Sc8Zr2ZnHg intermetallic (#139) was studied in r2SCAN, where its unit cell dimension a equals 4.591 Å, its unit cell dimension c equals 26.27 Å, its theoretical density equals 4.848 g cm⁻³ and its average nearest-neighbour interatomic distance equals 3.079 Å.

Within HSE06, Sr2ZnGa3Al4 intermetallic (#115) is found to have a formation energy of -0.36 eV per atom.

the gallium aluminum nitride GaAlN2 (#166) (pressurized to 4 GPa) was studied in rSCAN, where its calculated smallest valence-to-conduction band gap at the same k-point equals 3.658 eV.

the barium strontium oxide Ba2SrO3 (#63) (pressurized to 3 GPa) was studied in r2SCAN, where its calculated electronic band gap equals 3.06 eV.

Li4TeSeS4 (#12) was studied in PBEsol, where its average volume per atom equals 18.6 A^3/atom.

Within PBEsol, Ge2Sn4SiC (#38) is found to have a formation energy of 0.40 eV per atom.

TiIn6 intermetallic (#225) was studied in MACE-MPA-0 (machine-learned potential), where its formation energy equals -0.03 eV per atom.

Within HSE06, Zn2Mg2SeTe3 (#160) (-1% uniaxial strain parallel to [11-20]) is found to have a unit cell dimension a of 4.367 Å, a unit cell dimension c of 43.04 Å, a theoretical density of 4.524 g cm⁻³, an average nearest-neighbour interatomic distance of 2.628 Å, a minimum distance from Se to its nearest neighbors of 2.478 Å and a maximum first-shell bond length around selenium of 2.625 Å.